Within PBEsol, Ba4Zn3Bi3 (space group Cm) (remark: doubtful: the cell and its end members may not have kept one structure) is found to have an energy relative to the composition-weighted average of Ba2Zn3 and Ba2Bi3 in their Immm forms of 9.951 meV per atom.